PBEsol+D3(BJ) predicts that a nanosheet of GaInTe2 (remark: doubtful) has an EA of 3.7 eV.
PBE+D3(BJ) predicts that AuAlSe2 [Pmn21] (-1.2% uniaxial strain along [100]) has a distance from Se to its farthest first-shell neighbor of 2.612 Å and a mean ε_trans of 0.602 %.